| crystal | system | theory | remark | result |
|---|---|---|---|---|
| the reactant complex of the gas-phase ligand exchange AlH(CH3)2 + SiCl(CH3)3 → AlH(CH3)Cl + Si(CH3)4 | singlet | ωB97X-D3(BJ) | - | distance between the Si and C atoms that become bonded in the reaction 4.46 angstrom; Si–C Mayer BO (bond made in the reaction) 0.00 |
| HF-mediated Si–N bond cleavage in the SiF3-N(SiH3)2 cluster model of SiN_x in water | 1 extra explicit H2O, 1 M etchant, associative mechanism | r2SCAN-D4/SMD//B3LYP-D4 | this method missed its lab check; the change with temperature is unreliable; ωB97M-V's Si-N barriers are far below those from measured etch rates | lg(k/s⁻¹) per bond from Eyring theory at 80 °C and c(etchant) = 1 mol/L 3.1 |
| InP | hydrogen–sulfur complex (H_{i}–S_{P}), charge 0, atom: S with 4 In at 2.58 to 3.20 Å, part of the defect | r²SCAN | - | ground-state Bader charge of S -0.87 e |
| reaction Rh(acac)(cod)* → Rh(CH3C(O)CHC(CH2)O)(cod)* + H* on Rh(111) precovered with 7.6 O per nm² | 1.57 nm² cell, acac: acetylacetonate, cod: 1,5-cyclooctadiene | r2SCAN+rVV10//rev-vdW-DF2 | the same calculation in rev-vdW-DF2 missed its lab check on clean surfaces' barriers; the layer rearranges into a higher form than its reference, and a lower one may exist; the layer has a lower arrangement that the search missed; the search may have missed a lower arrangement of the layer; the slab's lower magnetic state isn't used | activation energy from the adsorbed reactant 0.55 eV |
| In-Ga-Zn oxide (amorphous, 1:1:4 metal atomic ratio) | O atom (bonded to 2 In and 2 Zn at 2.02 to 2.23 Å), quenched, defect-free, sample ID 6 | HSE06 on r2SCAN geometries | such values missed their lab check; a learned potential made the glass | ¹⁷O quadrupole coupling constant (C_Q) -3.38 MHz |
| first activated complex in the rupture of the Si–N bond of SiF3–NHSiH3 (a cluster mimicking silicon nitride) by OH⁻ in aqueous medium | 4 further explicit waters, etchant at 1 mol/L, associative path; at this point: Si-O forms and H transfer | B3LYP-D4/C-PCM | the vibrations don't confirm a saddle | distance between the central Si and the leaving N 1.659 angstrom; absolute value of the imaginary frequency 20 cm⁻¹; forming Si–O bond distance 3.050 angstrom; forming bond–leaving group bond angle 79 ° |
| bare Al(111) surface | ordered monolayer of the carboxylic acid C8H8O2 (R-COOH → RCOO* + ½ H2, R = benzyl), molecules packed at 4.15 per nm², 2 to a cell | rev-vdW-DF2 | not checked against measurements; a thicker slab binds a little more weakly | per-molecule reaction energy ΔE_r (from the uncoated surface and gaseous reactant, ΔE_r < 0 favorable) -2.13 eV; reaction energy per unit area relative to the uncoated surface and gas-phase molecules (negative = favorable) -8.8 eV/nm² |
| ZnEt2 adsorbed on bare amorphous HfO2 | intact molecule, surface coverage 0.84 nm^-2 | RPBE-D3//r2SCAN+rVV10 | not checked against measurements; one small patch, and a learned potential made the glass; at best metastable, as a reacted form is lower in r2SCAN+rVV10 | adsorption energy, defined as E(adsorbate/surface) − E(surface) − E(free adsorbate) -1.15 eV |